| Crystal | Case | Functional | Magnetization M [μB/atom] |
|---|---|---|---|
| NiO | two-dimensional (2D) nanosheet, at the lattice parameters of SnO | DFT (PBE) | 0.57 |